Simulation summary

Crystal & Space group & System & Functional & Remark & Result & measured \\
\hline
In₅GaP₆ & #5 & (100) surface plane, slab thickness = 18.5 Å & MS0 & - & electron affinity (EA) 3.9 eV & - \\
L10 AuCu & - & - & DFT (LDA) & - & D(E) averaged from about 0.2 eV below to about 0.2 eV above E_F 0.304 states/eV per atom & - \\
Hf7TiMo6 & Pm & - & PET-MAD-S 1.6 (machine-learned potential) & - & S-wave velocity of the polycrystalline material 1.875 km/s; elastic-constant Debye temperature T_D 239.6 K & - \\
MgCu₂SiS₄ & #121 & - & DFT-r2SCAN & - & cell parameter a 5.392 Å; lattice constant c 10.23 Å; volumetric mass density 3.438 g/cm^3; average nearest-neighbor distance 2.222 Å; shortest interatomic contact 2.144 Å & MgCu2SiS4 (phase not stated): density = 3.392 g/cm³ (X-ray density, orthorhombic) \\
PtAg₃ & #166 & (112̄0) surface plane, slab thickness = 8.4 Å & WC & doubtful & D(E) averaged from about 0.2 eV below to about 0.2 eV above E_F 0.404 states/eV per atom & - \\
Cr₂Mn & #164 & (0001) surface plane, slab thickness = 12.2 Å & DFT-HSE06 & doubtful & work function Φ 4.1 eV & - \\
Ag₇Cu₂ & #12 & (100) surface plane, slab thickness = 13.0 Å & BEEF-vdW & doubtful: it includes the strain energy of another functional's geometry & surface energy σ 1.0 J/m² & - \\
Li₂BaGeO₄ & #121 & (100) surface plane, slab thickness = 5.4 Å & HISS+SOC & - & computed E_gap 5.0 eV & - \\